crystal  functional  remark  F_Ir–V_Ir pair migration barrier along [001] [eV]  F_Ir–V_Ir pair migration barrier along [1-20] [eV]  energy barrier for interstitial fluorine migration parallel to [001] [eV]  energy barrier for interstitial fluorine migration parallel to [1-20] [eV]
F diffusion along the Σ5(210)[001] STGB in fcc Ir  r²SCAN  this method missed its lab check  1.77  2.05  1.19  1.20